DFT results

| compound | symmetry | system | functional | remark | result |
|---|---|---|---|---|---|
| In4Al2P3Sb3 | P3m1, trigonal | [11-20] axis strained uniaxially by +0.8% | r2SCAN+D3(BJ) | - | strain energy per atom 0.310 meV per atom; tension-positive uniaxial stress 0.554 GPa |
| AuBiTe2 | R-3m | - | PET-MAD-S 1.6 (machine-learned potential) | without LO-TO splitting | highest-frequency Γ mode without LO–TO splitting 113 cm^-1 |
| As2SSe2 | R-3m, rhombohedral | -1.5% (0001) biaxial strain | B1WC | - | calculated Eg^dir 1.129 eV |
| SrMgAuGa | R3m, rhombohedral | - | PBEsol | - | calculated band gap 0.00 eV |